DFT (LDA) run on SnC (No. 115) finished: computed band gap Eg = 0.00 eV
DFT (r2SCAN) run on CaTiSe3 (No. 221) finished: ρ_calc = 4.379 g/cm^3, mean nearest-neighbor separation = 2.694 Å, lattice parameter along the a axis = 4.976 Å, average nearest-neighbor distance at the 2-coordinate Se site = 2.488 Å
DFT (r2SCAN) run on Zr3InN (No. 221), -3% uniaxial strain along [001] finished: ρ_calc = 7.284 g/cm^3, mean nearest-neighbor separation = 2.424 Å, shortest N–X distance (X in the first shell) = 2.187 Å, maximum distance from N to its first-shell neighbors = 2.290 Å, ⟨ε⊥⟩ = 1.581 %
DFT-PBEsol run on ScPt2Pb (Cmcm) finished: Debye temperature (elastic) = 199.6 K
SevenNet-0 (machine-learned potential) run on BC2V6 (No. 148) finished: volume per atom = 11.1 Å³ per atom
r2SCAN+D3(BJ) run on AgCdPS4 (No. 82) finished: computed minimum direct energy gap = 2.860 eV
DFT (r2SCAN) run on Pb4Zr3TiO12 (No. 123), at 2 GPa (remark: doubtful) finished: length of lattice vector c = 16.32 Å
DFT-PBEsol run on TiNbZn4 (No. 216), -4.5% biaxial strain in the (001) plane, other dimensions held finished: average DOS within approximately ±0.2 eV of the Fermi level = 1.004 states/eV per atom, E_strain = 72.63 meV atom⁻¹, ⟨σ∥⟩ (tension positive) = -19.44 GPa
MACE-MPA-0 (machine-learned potential) run on CoCu3Pt4 (No. 123) finished: min. optical phonon freq. at Γ (imag. as negative) = 50.00 cm-1
hybrid DFT (HSE06) run on Nb5WCo4 (P4/mmm) (remark: without LO-TO splitting) finished: highest phonon wavenumber at q = 0 (without LO–TO splitting) = 253 cm-1
hybrid DFT (HSE06) run on Mn4P3 (C2/m), on the lattice of Mn4As3 finished: average DOS within approximately ±0.4 eV of the Fermi level = 0.405 states/eV per atom, spin polarization near EF = -11.95 %, largest atomic spin magnetic moment = 3.826 μB
PBEsol+SOC run on FeTe (No. 225), on the lattice of GaTe finished: net spin moment = 1.65 μB per atom